At the r²SCAN+rVV10//rev-vdW-DF2 level, the elementary step NiCl2(ads) + H(ads) → NiCl(ads) + HCl(ads) on NiAl(110) (Al/Ni termination) precovered with 12.8 H atoms/nm² (simulation cell of 0.94 nm² in the surface plane) (remark: this method puts whole depositions too far uphill; the layer rearranges into a higher form than its reference, and a lower one may exist) shows a reaction energy at infinite separation of the adsorbed species of 0.81 eV.
At the RPBE//rev-vdW-DF2 level, the reaction AlH(CH3)I* → AlHI* + CH3* on Al/Cu-terminated θ-CuAl2(101) (remark: this method puts whole depositions too far uphill) shows a reaction energy at infinite separation of the adsorbed species of 0.15 eV.
At the r²SCAN+rVV10//rev-vdW-DF2 level, the Rh(111) surface step NH3(a) → NH2(a) + H(a) (1.9 MeCp/nm² preadsorbed) (simulation cell of 1.57 nm² in the surface plane) (remark: not checked against measurements; the slab's lower magnetic state isn't used) shows a reaction energy at infinite separation of the adsorbed species of 0.00 eV.
According to rev-vdW-DF2, the reaction Ir(cyclo[CH2CHCHCHCHCH])(MeCp)* → Ir(MeCp)* + cyclo[CH2CHCHCHCHCH]* on Ir(100) (remark: this method puts whole depositions too far uphill; a bond is so stretched that an adsorbate may be little more than its pieces; an adsorbate's ring lies on the surface, and has nearly left its metal) has a reaction energy at infinite separation of the adsorbed species of -0.87 eV.
At the RPBE//rev-vdW-DF2 level, the reaction Al(iPr-amd)(C2H5)* → Al(C2H5)* + iPr-amd* on Al/Cu-terminated η2-CuAl(001) (axes b < c < a) (iPr-amd: N,N'-diisopropylacetamidinate) (remark: this method puts whole depositions too far uphill) shows a reaction energy at infinite separation of the adsorbed species of -0.30 eV.
At the r²SCAN+rVV10 level, the reaction O-SnMe(NMe2)2* + O3 → O-Sn(NMe2)2(OOOMe)* (oxidant's insertion; following O-H* + SnMe(NMe2)3 → O-SnMe(NMe2)2* + HNMe2; the grafted Sn is bonded to one O of the surface) on OH-terminated α-cristobalite SiO2(101), 4.9 single SiOH/nm² (1.63 nm² slab cell) (remark: not checked against measurements) shows a ΔE_rxn from the separated reactants to the product of -2.48 eV.
According to rev-vdW-DF2, the reaction Ni(Cp)* + H* → Ni* + CpH* on Ni/Si-terminated NiSi(010) (axes b < a < c) (remark: this method puts whole depositions too far uphill) has a reaction energy at infinite separation of the adsorbed species of -0.29 eV.
At the RPBE//rev-vdW-DF2 level, the dissociation step *CHCHC → *CHC + *CH on the (0001) facet of Ti5Si3 terminated by both Si and Ti (remark: not checked against measurements; the program warned about an electronic state) shows a reaction energy at infinite separation of the adsorbed species of -0.77 eV.